DD-r2SCAN predicts that a substitutional Ir impurity at the Ge site (Ir_Ge) in tetragonal germanium(IV) oxide (N↑ − N↓ equivalent to 1 μB at q = 0 and 0 μB at q = -1) (remark: such values missed their lab check) has an E_rel (q = 0, from the q = -1 geometry) of 0.78 eV, a SHR in charge state 0, from the geometry of charge state -1 of 9.6, an effective mode energy in charge state 0, one-dimensional 0/-1 configuration coordinate of 76 meV, an E_rel (q = -1, from the q = 0 geometry) of 0.79 eV, a SHR in charge state -1, from the geometry of charge state 0 of 9.6 and an effective mode energy in charge state -1, one-dimensional 0/-1 configuration coordinate of 77 meV.
r2SCAN meta-GGA predicts that an In atom (neighbours O at 2.12, 2.15, 2.18, 2.21 and 2.22 Å; H at 1.80 Å; nearest metal In at 3.00 Å; 1.8 Å from the defect) at an O vacancy with one H 4.0 Å away (charge -1; as H on metal; the missing O was bonded to 4 In; the metals nearest to the vacant site are In at 1.7 Å, In at 1.9 Å, In at 2.0 Å, Zn at 3.7 Å and Ga at 3.8 Å) in amorphous 4:1:1 indium-gallium-zinc oxide (remark: such values missed their lab check, which had only other elements; a learned potential made the glass; metals trap two of the electrons, and in HSE06 such forms are almost never as stable as charge +1) has a quadrupole coupling constant C_Q of ¹¹⁵In of -161 MHz and an asymmetry ηQ of the quadrupole coupling tensor of 0.23.
HISS predicts that the C-vacancy pair (C_O–V_O) in corundum (aluminum(III) oxide) (overall spin moment 0 μB when the defect charge is +2, 1 μB when it is +1, metastable arrangement when it is +1) (remark: it has rearranged away from the named sites) has a generalised configuration coordinate offset ΔQ between the +2 and +1 charge states of 3.23 amu^½ Å and a largest atomic displacement between the +2 and +1 charge states of 0.59 Å.
r2SCAN meta-GGA predicts that an O atom (bonded to 2 In and 1 Ga; 3.29 Å from the defect) at interstitial H (charge -1; as H on metal; nearest metals Zn at 1.6 Å, In at 2.0 Å, In at 2.7 Å, Ga at 3.1 Å and In at 3.4 Å) in amorphous 3:1:1 indium-gallium-zinc oxide (remark: not checked against measurements; a learned potential made the glass; usually not the lowest form at this charge; without the cell's charged background, about 0.2 eV higher per unit of positive charge; with the core hole its sign may differ) has an initial-state ΔBE(O 1s) vs. the O mean in the defect-free film of -0.13 eV and an initial-state chemical shift of the O 1s XPS binding energy from the same atom's defect-free value of -0.06 eV.
HISS gives a substitutional Sc impurity at the Y site (Sc_Y) in cubic yttrium sesquioxide (on Y bonded to 6 O at 2.28 Å on average, magnetization 1 μB per cell at charge +1 and 0 μB per cell at charge 0) (remark: from an extrapolated curve; such values missed their lab check) an E_rel (q = +1, from the q = 0 geometry) of 1.31 eV and a SHR in charge state +1, from the geometry of charge state 0 of 35.
HSE06 hybrid DFT gives the Te-C pair (Te_Si–C_i) in elemental silicon-I (most stable geometry for each charge state) an Ω_rel for q = +2 with EF at the valence-band maximum of 18.9 Å3, a ΔV_rel (q = +2, EF = EC) of 13.2 Å3, a biaxial strain coefficient of the defect formation energy ((001) plane, tensile positive), lowest value over all orientations, charge state +2, Fermi energy at the valence-band edge of -260 meV/%, a (dE_f/dε_∥)_max over orientations, (001) biaxial strain, tension positive, q = +2, EF = E_VBM of -22 meV/%, a strain sensitivity of the defect formation energy under [110] uniaxial tensile stress, signed minimum over orientations (q = +2, Fermi level at VBM) of -155 meV/% and an upper limit over orientations of the formation energy vs. tensile strain slope, uniaxial stress along [110], charge +2, Fermi energy at the valence band edge of 26 meV/%.
HSE06 hybrid DFT gives Si on C's site near the interface of SiO2 on 4H-SiC(1-100) (0.2 Å into the amorphous SiO2 from interface 2, at a site bonded to 1 O + 3 Si) (remark: one site in one model) an integrated spin density in charge state +2 of 0.00 Bohr magnetons, a nearest-neighbour distance of the Si atom (Si–O), q = +2 of 1.613 Å and a Q(Si) from IAO analysis, charge state +2 of 0.80 e.
transition-state theory on HSE06-D3(BJ)//r2SCAN+rVV10 gives the etch step (*Ge)(*GeCl)(*Si)SiCl → (*Ge)(*Si)SiCl2 + *Ge (Cl moving from its neighbour; once the site has reacted with 1 Cl2) on unpassivated Si0.5Ge0.5(100), p(2×2) buckled-dimer reconstruction (1.22 nm² slab model) (remark: r2SCAN+rVV10 missed its lab check on barriers; one random arrangement of the alloy) a log10(k/s⁻¹) for barrier crossing at 25 °C of -9.1, a log10(k/s⁻¹) for barrier crossing at 250 °C of 0.4 and a log10(k/s⁻¹) for barrier crossing at 600 °C of 5.4.